Calculations on SiI* → I* + Si* on Si-precovered Mo(110) (16.9 Si atoms/nm²) (surface cell area 1.12 nm²) with optB88-vdW//rev-vdW-DF2 (remark: the same calculation in rev-vdW-DF2 missed its lab check on clean surfaces' barriers; the barrier may be too high, as the path starts above the reactants' lowest state; the saddle has no imaginary mode on a rigid slab) yield a reverse activation energy relative to the separately adsorbed products of 0.32 eV.